Simulation summary

## non-crystalline (In₂O₃)₀.₃₄₂(ZnO)₀.₆₅₈
r2SCAN with HSE06's shift results
remark: a learned potential made the glass
refractive index at 633 nm: 2.165

## non-crystalline (SnO₂)₀.₇₇₃(In₂O₃)₀.₂₂₇
r2SCAN with HSE06's shift results
remark: a learned potential made the glass
refractive index at 633 nm: 2.104

## non-crystalline 52.8In₂O₃·37.4SiO₂·9.8Ga₂O₃
r2SCAN with HSE06's shift results
remark: a learned potential made the glass
refractive index at 633 nm: 1.918

## non-crystalline 79.5ZnO·20.5Ga₂O₃
r2SCAN with HSE06's shift results
remark: a learned potential made the glass
refractive index at 633 nm: 1.970

## non-crystalline 79ZnO·21HfO₂
r2SCAN with HSE06's shift results
remark: a learned potential made the glass
refractive index at 633 nm: 2.034

## amorphous In35Sn34Zn31 oxide
r2SCAN with HSE06's shift results
remark: a learned potential made the glass
refractive index at 633 nm: 2.102

## amorphous Zn70Si16In14 oxide
r2SCAN with HSE06's shift results
remark: a learned potential made the glass
refractive index at 633 nm: 1.930

## non-crystalline 88.9SnO₂·11.1Ga₂O₃
r2SCAN with HSE06's shift results
remark: a learned potential made the glass
refractive index at 633 nm: 2.057

## non-crystalline Si₇₇C₁₅N₈ (2.484 g/cm3)
r2SCAN with HSE06's shift results
remark: a learned potential made the glass; this method failed a lab check: refractive index
refractive index at 633 nm: 3.621

## non-crystalline 60SnO₂·17.6Al₂O₃·22.4SiO₂
r2SCAN with HSE06's shift results
remark: a learned potential made the glass
refractive index at 633 nm: 1.868

## amorphous Zn70Sn21W9 oxide
r2SCAN with HSE06's shift results
remark: a learned potential made the glass
refractive index at 633 nm: 2.066

## amorphous C53Si25H16N6 at 2.309 g/cm³
r2SCAN with HSE06's shift results
remark: a learned potential made the glass; this method failed a lab check: refractive index
refractive index at 633 nm: 2.782

## non-crystalline Si₂₉C₁₄N₂₇H₃₀ (at.%, 2.212 g/cm3)
r2SCAN with HSE06's shift results
remark: a learned potential made the glass; this method failed a lab check: refractive index
refractive index at 633 nm: 2.044

## amorphous Sn71Hf29 oxide
r2SCAN with HSE06's shift results
remark: a learned potential made the glass
refractive index at 633 nm: 2.061

## non-crystalline (ZnO)₀.₈₇₆(In₂O₃)₀.₁₂₄
r2SCAN with HSE06's shift results
remark: a learned potential made the glass
refractive index at 633 nm: 2.153

## amorphous H38Si34N28 at 1.779 g/cm³
r2SCAN with HSE06's shift results
remark: a learned potential made the glass; this method failed a lab check: refractive index
refractive index at 633 nm: 1.863

## non-crystalline B₅₉N₄₁ (3.317 g/cm3)
r2SCAN with HSE06's shift results
remark: a learned potential made the glass; this method failed a lab check: refractive index
refractive index at 633 nm: 2.692

## non-crystalline Si₇₆N₂₄ (2.386 g/cm3)
r2SCAN with HSE06's shift results
remark: a learned potential made the glass; this method failed a lab check: refractive index
refractive index at 633 nm: 3.579

## non-crystalline 46.2ZnO·20.3In₂O₃·19.6Ga₂O₃·14SiO₂
r2SCAN with HSE06's shift results
remark: a learned potential made the glass
refractive index at 633 nm: 1.961

## non-crystalline 34.4Ga₂O₃·21.9In₂O₃·26.6ZnO·17.2SnO₂
r2SCAN with HSE06's shift results
remark: a learned potential made the glass
refractive index at 633 nm: 2.014

## non-crystalline 49.3In₂O₃·43.3MgO·7.5GeO₂
r2SCAN with HSE06's shift results
remark: a learned potential made the glass
refractive index at 633 nm: 2.020

## non-crystalline Si₄₈B₉C₂₂N₂₁ (2.613 g/cm3)
r2SCAN with HSE06's shift results
remark: a learned potential made the glass; this method failed a lab check: refractive index
refractive index at 633 nm: 3.018

## non-crystalline 69.9ZnO·7.5In₂O₃·14GeO₂·8.6SiO₂
r2SCAN with HSE06's shift results
remark: a learned potential made the glass
refractive index at 633 nm: 1.958

## non-crystalline (Ga₂O₃)₀.₃₈₅(In₂O₃)₀.₂₅₄(ZnO)₀.₃₆₁
r2SCAN with HSE06's shift results
remark: a learned potential made the glass
refractive index at 633 nm: 1.996